DFT results

r²SCAN run on Sc at the Σ19 symmetric tilt grain boundary of bcc Mo with boundary plane (116) and tilt axis [1-10], solute swapped for a Mo atom 1.1 Å from the plane of the boundary, one per 0.61 nm² of boundary area (remark: this method missed its lab check) finished: segregation energy from a substitutional site in bulk Mo (negative if bound) = -1.09 eV